Calculated properties

Ag2HgGeSeS3 (Pmn21, #31), start: r²SCAN, carriers: holes; G0W0 from r2SCAN; m_h* (G0W0, lightest direction) 0.34 m_0; hole mass m_h at the G_0W_0 level (max. over directions) 5.08 m_0; assured DOS mass m_d* for holes from G₀W₀ 1.21 m_0; N_v*K* (holes, G_0W_0) 1.9; assured hole Fermi-surface complexity factor N_v*K* at the G₀W₀ level 1.9
In5As3Se3 (Cm), start: r²SCAN, carriers: holes; G0W0 from r2SCAN; m_h* (G0W0, lightest direction) 0.22 m_0; hole mass m_h at the G_0W_0 level (max. over directions) 2.05 m_0; assured DOS mass m_d* for holes from G₀W₀ 0.48 m_0; N_v*K* (holes, G_0W_0) 1.4; assured hole Fermi-surface complexity factor N_v*K* at the G₀W₀ level 1.4
ZnGa2GeN4 (Pmn21, #31), start: r²SCAN, carriers: holes; G0W0 from r2SCAN; m_h* (G0W0, lightest direction) 1.25 m_0; hole mass m_h at the G_0W_0 level (max. over directions) 1.67 m_0; assured DOS mass m_d* for holes from G₀W₀ 2.11 m_0; N_v*K* (holes, G_0W_0) 1.7; assured hole Fermi-surface complexity factor N_v*K* at the G₀W₀ level 1.7
ScInTe3 (R3m, #160), start: r²SCAN, carriers: holes; G0W0 from r2SCAN; m_h* (G0W0, lightest direction) 0.27 m_0; hole mass m_h at the G_0W_0 level (max. over directions) 10.07 m_0; assured DOS mass m_d* for holes from G₀W₀ 0.67 m_0; N_v*K* (holes, G_0W_0) 2.1; assured hole Fermi-surface complexity factor N_v*K* at the G₀W₀ level 2.1